DFT results

Formula & Symmetry & System & Theory & Result \\
\hline
MgAl2As2 & R-3m & - & PBE & density of states within about 0.2 eV of the Fermi level 0.054 states/eV per atom; shear modulus (Hill average) 34.22 GPa; Young's modulus (Hill average) 86.25 GPa; elastic constant C11 113.3 GPa; elastic constant C12 33.54 GPa; elastic constant C13 32.76 GPa \\
CIY & - & 2D sheet, +2.25% uniaxial strain along the shortest lattice vector & LDA & density of states within about 0.2 eV of the Fermi level 0.258 states/eV per atom \\